| crystal | symmetry | functional | static permittivity |
|---|---|---|---|
| Ba$_{2}$HfZrO$_{6}$ | Fm$\bar{3}$m | r²SCAN | 44.6 |
| delafossite AgRhO$_{2}$ | R$\bar{3}$m | r²SCAN+rVV10 | 12.2 |